With r²SCAN, we obtain for the (10-11) surface of CrNb3S6 (space group P6322) (ending in S over Nb, S, S, Nb, S and Cr and, on the other side, ending in S over Nb, S, S, Nb, S, S, Nb, S and Cr) an average surface energy of the two slab faces of 1.49 J m-2 and an azimuthally averaged mean surface stress (tensile > 0) of 0.3 N/m.
With r²SCAN, we obtain for a (100)-oriented Rb2CrO4 surface (space group Pnma) (top layer Rb, then 2 O, O, Cr and O) an E_surf of 0.34 J m-2.
Calculations on the (010) surface of CaTi2O5 (space group Pbam) (ending in half a plane of Ti2O2 over O) with r²SCAN yield a Δz of surface Ti (positive away from the slab center) of -0.37 Å and a Δz of surface O (positive away from the slab center) of -0.67 Å.
Calculations on a chemically disordered alloy of Sr0.75Ba0.25MoO4 (space group I41/a) with r²SCAN yield a mean first-shell distance R for Ba–O pairs of 2.72 Å and a mean first-shell distance R for Sr–O pairs of 2.62 Å.
Calculations on Cd on the Ag site (Cd_Ag) in AgCuCdSiSe4 (space group I-4) (in the growth that favours it most) with r2SCAN with HSE06 band edges yield a formation energy at the VBM for charge state +1 of -0.40 eV and a formation energy at the VBM for charge state 0 of 0.96 eV.
With r²SCAN, we obtain for the (110) surface of GeMoO4 (space group I41md) (ending in 2 O over GeMo) an E_surf of 1.40 J m-2.
Calculations on the Ca–V antisite pair in orthorhombic perovskite CaVO3 (charge: 0) with r2SCAN+U yield a formation energy of a close antisite pair of 2.97 eV.
In the lab, CdO (Fm-3m) shows a formation enthalpy of -258.4 kJ/mol (cubic, 298 K). Calculations on monteponite (CdO) with r²SCAN yield a formation enthalpy of -1.26 eV per atom.
With r²SCAN, we obtain for a (0001)-oriented BaScPd2Ga2 surface (space group P-3m1) (top layer a half-occupied layer of Ba, then PdGa) an azimuthally averaged tensile surface stress of 0.4 N/m.
With r2SCAN+U, we obtain for a (010)-oriented VSiO3 surface (space group C2/c) (top layer VO2, then VSi2O2, from the bulk band edges) a conduction band minimum below the vacuum level of 1.52 eV.
Calculations on a (010)-oriented CrB-type SrSi surface (top layer Sr, then Si) with r²SCAN yield a Δz of surface Sr (positive away from the slab center) of -0.03 Å.
With r²SCAN, we obtain for the (02-21) surface of Sr4HfO6 (space group R-3c) (ending in O over Sr2O (out of Sr2O2) and O, from the bulk band edges) an E_vac − E_VBM of 4.63 eV.